First-principles data

wurtzite CoO(0001) with 5.7 bridging OH per nm² (a model of native cobalt oxide), full inhibitor layer of trimethoxy(propyl)silane (bound by Si(nPr)(OMe)3 + H* → SiC5H13O2* + CH4O), inhibitor coverage 2.8 nm⁻² (molecules), 1.40 nm² cell by r²SCAN+rVV10 → highest occupied level of the slab (relative to vacuum) -3.48 eV, lowest unoccupied level of the slab (relative to vacuum) -2.47 eV